Calculations on a neutral Mo-on-Pt antisite in Mo6PtNi [P4/mmm] (32-atom cell) with HSE06 hybrid DFT yield a density of states within about 0.4 eV of the Fermi level of 0.703 states/eV per atom.